Simulation summary

Within PBEsol, tetragonal CdMg₂Se₅Zn₂ (space group I4̄m2, #119) is found to have an average volume per atom of 25.0 A^3/atom.
Within PBEsol, tetragonal MnO₄Rb₃ (space group I4̄2m, #121) is found to have a magnetization M of 0.25 μB/atom.
Within SevenNet-0 (machine-learned potential), TaRhCoCd (space group I-4m2) (remark: doubtful: it relaxed to a cell whose proportions differ from the given one's by over 8%) is found to have a shear modulus (VRH average) of 24.07 GPa, a Young's modulus (Voigt–Reuss–Hill average) of 69.16 GPa and a Hill-averaged Poisson ratio of 0.437.
PbCdSTe (space group R3m) (at 0.5 GPa) was studied in HSE06, where its average volume per atom equals 26.9 A^3/atom.
monoclinic CdSSnTe (space group P2₁/m, #11) was studied in PET-OMAD-S (machine-learned potential), where its average volume per atom equals 25.2 A^3/atom.
Within SevenNet-0 (machine-learned potential), hexagonal C₂GaW₃ (space group P6₃/mmc, #194) (remark: doubtful: it relaxed to a cell whose proportions differ from the given one's by over 8%) is found to have a min. optical phonon freq. at Γ (imag. as negative) of 22.85 cm^-1.
Within PBEsol, a two-dimensional structure of BiGeScTe₄ (remark: doubtful) is found to have an electron affinity (EA) of 4.80 eV.
Within SevenNet-0 (machine-learned potential), ZnZrF6 (space group P-31c) is found to have an average volume per atom of 15.1 A^3/atom.
Within rVV10, triclinic AuCaF₅ (space group P1̄, #2) (remark: doubtful) is found to have a harmonic average of the effective mass of holes over crystal directions of 4.552 mₑ.
hexagonal B₂Fe (space group P6/mmm, #191) (using the TaB₂ cell parameters) was studied in PET-OMat-S (machine-learned potential), where its compression modulus equals 106 GPa.
Within HSE06, hexagonal Co₇Rh (space group P6̄m2, #187) is found to have a magnetization M of 1.80 μB/atom.
Within LDA, monoclinic Pb₂S₄SnZn (space group Pm, #6) (pressure: 8 GPa) is found to have a harmonic average of the effective mass of holes over crystal directions of 0.388 mₑ.
Within vdW-DF2, SiSe3 (space group P21/m) is found to have a formation energy per atom of 0.00 eV/atom.
orthorhombic Ba₄Hf₃O₁₂Ti (space group Amm2, #38) was studied in PBEsol, where its formation energy per atom equals -3.45 eV/atom.
rhombohedral AuPd₂Sr₄ (space group R3̄m, #166) (R3̄m-type order, 100% pairs of dissimilar atoms) was studied in LDA, where its N(E) within ~0.4 eV of EF equals 0.576 states/eV per atom.
Within MS2, TaSiC2 (space group P-4m2) (on the lattice of TiSiC2) is found to have a N(E) within ~0.2 eV of EF of 0.491 states/eV per atom and an average Fermi velocity of 4.276 10⁵ m/s.
Within PBEsol, tetragonal Au₄Bi₄Ca (space group I4/m, #87) is found to have a compression modulus of 56 GPa.
Within PBEsol, monoclinic CMoSi₂TiY₂ (space group Cm, #8) (Cm-type order, 33% pairs of dissimilar atoms) is found to have an average volume per atom of 17.4 A^3/atom.
δ′-NNb (space group P6₃/mmc, #194) (+3% uniaxial strain parallel to [112̄0]) was studied in r2SCAN, where its N(E) within ~0.2 eV of EF equals 0.185 states/eV per atom, its average Fermi velocity equals 4.697 10⁵ m/s, its elastic strain energy equals 14.39 meV atom⁻¹ and its stress along the uniaxial loading direction (positive for tension) equals 14.43 GPa.
Within rSCAN, SnGeSi4N8 (space group I-4) is found to have an average volume per atom of 10.6 A^3/atom.
monoclinic AsBIn₂P₂ (space group Cm, #8) was studied in N12-SX, where its calculated energy band gap equals 0.83 eV.
tetragonal AuFe₂Nb₃ (space group P4/mmm, #123) was studied in PET-OMat-S (machine-learned potential), where its compression modulus equals 181 GPa.
Al4PAsSb2 (space group I-42m) was studied in PET-OMat-S (machine-learned potential), where its formation energy per atom equals -0.31 eV/atom.
Li2HgSiS2Se2 (space group Fmm2) was studied in HSE06, where its average volume per atom equals 22.3 A^3/atom.
orthorhombic Ag₆Co₅Cu (space group Cmmm, #65) was studied in HISS, where its magnetization M equals 0.82 μB/atom.
Within PBEsol, tetragonal As₄Cd₂GeSi (space group I4̄2m, #121) (using the Cd₂SnSiAs₄ cell parameters) is found to have a N(E) within ~0.2 eV of EF of 0.220 states/eV per atom.
Pt4Ni4Ga (space group I4/mmm) was studied in MACE-MPA-0 (machine-learned potential) (remark: without LO-TO splitting), where its ω_max(Γ) equals 224 cm^-1.
Within PBEsol, ZrS2 (space group Fd-3m) (remark: doubtful: the gap is so narrow that the bands may be inverted) is found to have an average electron effective mass of 0.23 mₑ.
Within SCAN, tetragonal Bi₂O₃ (space group P4̄2₁c, #114) (biaxially strained by +1% in the (001) plane, cell otherwise fixed) is found to have a calculated energy band gap of 1.87 eV. In the lab, unstrained Bi2O3 (β, tetragonal, P-421c) shows a band gap of 2.58 eV.
orthorhombic CoFe₃Ni₇Pt (space group Pmmm, #47) (biaxially strained by +1% in the (001) plane, cell otherwise fixed) was studied in HSE06, where its calculated energy band gap equals 0.00 eV.
MoRhNi2 (space group P4/mmm) was studied in r²SCAN+rVV10, where its formation energy per atom equals -0.01 eV/atom.
K2Ag2TiS4 (space group P1) was studied in OFR2 (remark: doubtful: it includes the strain energy of another functional's geometry), where its energy relative to the C222 ordering with 100% unlike pairs equals 103.8 meV atom⁻¹.